Calculations on a surface Hf atom (bonded to 6 O, and to F of the adsorbate; 1.6 Å below the adsorbate-free surface's top heavy atom; one of 2 alike) beside intact adsorbed ClF3 on hydroxylated monoclinic HfO2(-111) surface (2.3 terminal OH/nm², 2.3 bridging OH/nm²) (coverage 0.76 per nm²) with r²SCAN ΔSCF on r²SCAN+rVV10 geometries (remark: its lab check passed, but had no case like this; partly dissociated, with a bond stretched by over 18%; its calibration, in a metal, may not carry over; at best metastable, as a reacted form is lower; less sure for a transition metal in a compound) yield a core-level Hf 4f7/2 binding energy (from the vacuum level of the adsorbate-free surface, calibrated to one measured line) of 21.56 eV.